DFT results

| Crystal | Symmetry | System | Theory | Remark | Result |
|---|---|---|---|---|---|
| tetragonal Y4SnSiS2 | I-4m2, no. 119 | - | HISS | - | volume 24.6 Å³/atom |
| monoclinic Hf2Zr2S5Te3 | Pm, no. 6 | 2D form, 3 layers | r²SCAN+D3(BJ) | - | density of states within about 0.2 eV of the Fermi level 0.109 states/eV per atom |
| tetragonal Ba2AgZn4Ge3 | P-4m2, no. 115 | neutral zinc-site vacancy (VZn) (site 1 of 3), 40-atom cell, from the pure elements | PET-OMAD-S (machine-learned potential) | - | formation energy 1.02 eV |
| cubic Mg6SnO8 | Fm-3m, no. 225 | gold atom occupying a magnesium lattice site (AuMg), 1 in 24 | optB86b-vdW+U | - | net spin moment of the cell 0.999 μB; largest spin moment on one atom 0.498 μB |
| tetragonal BaIn6Ga2 | P4/mmm, no. 123 | - | DFT-r2SCAN | - | volume 26.3 Å³/atom |
| trigonal VMoC | P3m1, no. 156 | - | r²SCAN+SOC | - | density of states within about 0.4 eV of the Fermi level 0.488 states/eV per atom |
| monoclinic NaSO2Br | P2_1/m, no. 11 | (010) slab, 11.0 Å film | DFT (LDA) | - | ionization energy 6.47 eV |
| tetragonal HfCu2 | I4/mmm, no. 139 | (110) slab, 9.2 Å film | DFT-r2SCAN | - | work function 4.38 eV |
| orthorhombic Pd4Ge | Cmmm, no. 65 | (100) slab, 8.0 Å film | PET-MAD-S 1.6 (machine-learned potential) | - | surface energy 1.38 J/m2 |
| MgPd7As2Te2 | I4/mmm | Si substituting for As, 1 in 4 | DFT-PBEsol | - | substitution energy -0.01 eV |
| orthorhombic TaNb2Mo9 | Immm, no. 71 | - | optPBE-vdW | - | density of states within about 0.4 eV of the Fermi level 0.547 states/eV per atom; energy of mixing from NbMo3 and TaMo3 in the Fm-3m structure -0.212 meV/atom |
| Rb2Mo3As3 | P-6m2 | neutral Mo vacancy (site 2 of 2), 32-atom cell | DFT-PBEsol | - | density of states within about 0.4 eV of the Fermi level 0.456 states/eV per atom |
| orthorhombic Ag2S3 | Fdd2, no. 43 | (100) slab, 6.0 Å film | DFT-PBEsol | - | surface energy 0.41 J/m2 |
| zeta-V4C3 | - | (11-20) slab, 7.2 Å film | DFT-HSE06 | - | density of states within about 0.2 eV of the Fermi level 0.405 states/eV per atom |
| triclinic MnAuO3 | P-1, no. 2 | hydrogen atom occupying an oxygen lattice site (HO) (next to 1 Au and 2 Mn), 1 in 18 | WC | not the ground state | net spin moment of the cell 25 μB; largest spin moment on one atom 4.301 μB |
| tetragonal AgCd2AlS4 | I-42m, no. 121 | - | DFT-PBEsol | - | mean electron effective mass 0.16 m_e |
| tetragonal Cu9Zn2Ge | P4/mmm, no. 123 | neutral antisite germanium on the copper sublattice (GeCu) (site 3 of 4), 48-atom cell, from the pure elements | DFT-r2SCAN | - | formation energy 0.52 eV |
| PbSn2SSe2 | I4/mmm | (110) surface, 14.8 Å film | DFT-PBEsol | - | surface energy 0.29 J/m2 |
| tetragonal Nb4NiAs | P4/mcc, no. 124 | titanium atom occupying a niobium lattice site (TiNb), 1 in 16 | DFT-PBEsol | - | substitution energy -0.32 eV |
| LiZrPtGa | F-43m | - | PET-OMAD-S+D3(BJ) (machine-learned potential) | - | formation energy -0.88 eV/atom |
| CrRh2 | I4/mmm | - | PET-OMat-S (machine-learned potential) | - | lowest optical phonon at the zone centre (negative if imaginary) 128.0 cm⁻¹ |
| rhombohedral Rb2KAu3Bi2 | R-3m, no. 166 | tin atom occupying a bismuth lattice site (SnBi), 1 in 8 | AM05 | doubtful: it includes the strain energy of another functional's geometry | substitution energy 0.18 eV |
| orthorhombic FePt3Cu2 | Cmmm, no. 65 | - | DFT-PBEsol | - | volume 13.3 Å³/atom |
| monoclinic Y12SiGeTe6Se4 | C2/m, no. 12 | - | r²SCAN+SOC | doubtful: it includes the strain energy of another functional's geometry | formation energy -1.71 eV/atom |
| ZrTaIr2 | P4/mmm | - | DFT-PBEsol | - | elastic Debye temperature 285.5 K |
| orthorhombic SrCaRu2O6 | Amm2, no. 38 | - | HSE12s | - | density of states within about 0.4 eV of the Fermi level 0.265 states/eV per atom |
| monoclinic Hf2TaS3Te3 | Cm, no. 8 | - | DFT (LDA) | - | density of states within about 0.2 eV of the Fermi level 0.421 states/eV per atom |
| monoclinic RhPt8Pd2 | C2/m, no. 12 | (100) slab, 13.6 Å film | DFT-HSE06 | doubtful: it includes the strain energy of another functional's geometry | surface energy 1.77 J/m2 |
| tetragonal Na2CdSiSe4 | I-4, no. 82 | bismuth atom occupying a silicon lattice site (BiSi), 1 in 4 | DFT-HSE06 | - | lattice constant a 6.623 Å; lattice constant c 10.69 Å; mean distance from the doped site to its 4 nearest neighbours 2.693 Å; change in volume per atom 3.894 % |
| NbCrTe5 | P21/m | - | PET-OMat-S (machine-learned potential) | - | shear modulus (Hill average) 11.55 GPa; Young's modulus (Hill average) 29.17 GPa; Poisson's ratio (Hill average) 0.263; longitudinal speed of sound in a polycrystal 2.336 km/s; transverse speed of sound in a polycrystal 1.326 km/s; elastic Debye temperature 144.1 K |
| tetragonal Ti2Co | I4/mcm, no. 140 | neutral antisite titanium on the cobalt sublattice (TiCo), 24-atom cell | DFT-r2SCAN | - | mean outward shift of the defect site's first shell of neighbours 0.096 Å; largest shift of a host atom 0.110 Å |
| tetragonal NaAlSi | P4/nmm, no. 129 | (100) slab, 10.3 Å film | DFT (LDA) | - | surface energy 0.77 J/m2 |